First-principles data

Compound & Space group & System & Method & Remark & Seebeck coefficient S at T = 900 K and doping concentration 1e+18 cm⁻³ [μV K⁻¹] & Seebeck coefficient S at T = 900 K and doping concentration 1e+19 cm⁻³ [μV K⁻¹] & Seebeck coefficient S at T = 900 K and doping concentration 1e+20 cm⁻³ [μV K⁻¹] & Seebeck coefficient S at T = 900 K and doping concentration 1e+21 cm⁻³ [μV K⁻¹] \\
\hline
La3WN5 & I4/mcm, No. 140 & free carriers (electrons) & HSE06 with spin–orbit coupling & - & -756 & -560 & -362 & -165 \\
Ca2Nb2O7 & P21 & holes & r2SCAN with spin–orbit coupling & The holes are so heavy that they may hop rather than move in bands, which the calculation assumes & 840 & 642 & 444 & 247 \\
BaAgRhF6 & P312, No. 149 & holes in the valence band & r2SCAN with spin–orbit coupling & The holes are so heavy that they may hop rather than move in bands, which the calculation assumes & 889 & 691 & 492 & 293 \\
AgSc(CO3)2 & C2/c, No. 15 & free carriers (electrons) & HSE06 with spin–orbit coupling & - & -745 & -547 & -353 & -174 \\
AgTaO(SeO3)2 & Cmcm, No. 63 & free carriers (electrons) & HSE06 with spin–orbit coupling & - & -754 & -556 & -358 & -169 \\
calcium ferrite-type CaAl2O4 & Pnma & electrons & HSE06 with spin–orbit coupling & - & -640 & -442 & -249 & -96 \\
BaBeSiO4 & Cm, No. 8 & holes in the valence band & HSE06 with spin–orbit coupling & - & 803 & 604 & 406 & 211 \\
orthorhombic germanium disulphide & Fdd2, No. 43 & holes in the valence band & HSE06 with spin–orbit coupling & The holes are so heavy that they may hop rather than move in bands, which the calculation assumes & 852 & 653 & 455 & 256 \\